HSE06 predicts that tetragonal Ca2LaMg3 [P4/mmm, no. 123] (remark: doubtful: it includes the strain energy of another functional's geometry) has a formation energy of -0.1 eV/atom. r2SCAN gives orthorhombic AuNiSn2 [Pmmn, no. 59] a formation energy of -0.1 eV/atom.